DFT results

| crystal | symmetry | case | theory | remark | energy of substitution [eV] |
|---|---|---|---|---|---|
| Ti3TaGa2C2 | P3m1 | N substituting for C (next to 6 Ti), 1 in 8 | hybrid DFT (HSE06) | - | -1.87 |
| Pt13Ag3 | No. 187 | Ir dopant on a Pt site (IrPt) (next to 2 Ag and 10 Pt), 1/26 substitution | DFT (PBEsol) | - | 0.47 |
| Sc2GeTe4 | No. 12 | Al dopant on a Ge site (AlGe), 1/5 substitution | DFT-LDA | - | -0.46 |
| Y2ZnGeN4 | No. 6 | C dopant on a N site (CN) (next to 2 Ge), 1/16 substitution | hybrid DFT (HSE06) | doubtful: it includes the strain energy of another functional's geometry | 2.59 |
| Sc4Rh7Ge6 | No. 229 | Nb dopant on a Sc site (NbSc), 1/8 substitution | rev-vdW-DF2 | doubtful: it includes the strain energy of another functional's geometry | 1.86 |
| TiSiC2 | R3m | Hf substituting for Ti (site 2 of 2), 1 in 8 | PET-OMat-S+D3(BJ) (machine-learned potential) | - | 0.02 |
| MoSi2-type Cr2Al | - | Nb dopant on an Al site (NbAl), 1/9 substitution | DFT (r2SCAN) | - | 0.61 |
| LaNiBi | No. 194 | P dopant on a Bi site (PBi), 1/12 substitution | DFT (PBEsol) | - | -1.55 |
| K2BaBiH | No. 10 | Rb dopant on a Ba site (RbBa), 1/6 substitution | DFT (r2SCAN) | doubtful | 1.19 |
| Rb2NiAs2 | No. 15 | Au dopant on a Ni site (AuNi), 1/6 substitution | MACE-MPA-0 (machine-learned potential) | - | 0.37 |
| ZrTaC2 | P3m1 | Sc substituting for Ta (site 2 of 3), 1 in 9 | DFT (r2SCAN) | - | -0.61 |
| Li2Ti6O13 | No. 12 | Ta dopant on a Ti site (TaTi) (site 2 of 3), 1/12 substitution | DFT (PBEsol) | - | 1.18 |
| Nb3Al2C | P4132 | Ga substituting for Al, 1 in 8 | r2SCAN+D3(BJ)-ATM+SOC | - | 0.01 |
| La8As3P3N | No. 166 | Se dopant on a P site (SeP), 1/6 substitution | MACE-MPA-0 (machine-learned potential) | - | -0.93 |
| γ2-Mn5Al8 | R3m | Zn substituting for Mn (next to 6 Al and 6 Mn), 1 in 10 | SevenNet-0 (machine-learned potential) | - | 0.42 |
| Ti3Ni4Si4 | No. 12 | Hf dopant on a Ti site (HfTi) (6-fold site), 1/9 substitution | MACE-MPA-0 (machine-learned potential) | - | -0.54 |
| TaRuCoAl | No. 216 | Ga dopant on an Al site (GaAl), 1/8 substitution | optB88-vdW | doubtful: it includes the strain energy of another functional's geometry | 0.66 |
| CoGaSn | No. 216 | Pb dopant on a Ga site (PbGa), 1/8 substitution | hybrid DFT (HSE06) | - | 1.20 |
| antiperovskite Ca3SnO | No. 221 | Cl dopant on a Sn site (ClSn), 1/7 substitution | PET-MAD-S 1.6 (machine-learned potential) | - | 0.70 |
| KFeF3 | No. 221 | Sr dopant on a K site (SrK), 1/8 substitution | DFT (PBEsol) | - | -0.88 |
| CdGa4P4S | No. 8 | Hg dopant on a Ga site (HgGa) (site 2 of 4), 1/12 substitution | DFT (PBEsol) | - | 1.89 |
| Y2Zn4GaAl3 | P-4m2 | Sn substituting for Ga, 1 in 4 | r2SCAN+SOC | doubtful: it includes the strain energy of another functional's geometry | 0.53 |
| majindeite (Mg2Mo3O8) | - | Ga dopant on a Mg site (GaMg) (6-fold site), 1/4 substitution | optB88-vdW | doubtful: it includes the strain energy of another functional's geometry | 2.69 |
| MgCu2SiS4 | No. 31 | Cd dopant on a Cu site (CdCu), 1/8 substitution | DFT (r2SCAN) | - | 1.72 |
| CrPd9Ag2 | P4/mmm | Ti substituting for Cr, 1 in 4 | DFT (PBEsol) | not the ground state | -2.76 |
| Mg3ZrCu8 | No. 156 | Zn dopant on a Cu site (ZnCu) (site 1 of 4), 1/24 substitution | hybrid DFT (HSE06) | - | -0.22 |
| rock-salt GaTe | - | Bi dopant on a Ga site (BiGa), 1/27 substitution | r2SCAN+SOC | doubtful: it includes the strain energy of another functional's geometry | 0.56 |
| TiSi2 | P3212 | Ga substituting for Ti, 1 in 9 | DFT (PBEsol) | - | 3.33 |
| 1T-HfSe2 | P-3m1 | S substituting for Se, 1 in 18 | DFT-LDA | doubtful: it includes the strain energy of another functional's geometry | -0.56 |
| Bi2Sb4Se3Te6 | No. 1 | S dopant on a Se site (SSe) (next to 1 Bi and 5 Sb), 1/6 substitution | optPBE-vdW | doubtful: it includes the strain energy of another functional's geometry | -0.10 |
| CrPd12Sn3 | No. 123 | Zn dopant on a Sn site (ZnSn) (site 1 of 2), 1/6 substitution | DFT (r2SCAN) | - | 0.69 |
| VRh6Ga | No. 123 | Ru dopant on a Rh site (Ru_Rh) (next to 8 Rh and 4 V), 1/24 substitution | DFT (PBEsol) | - | 0.41 |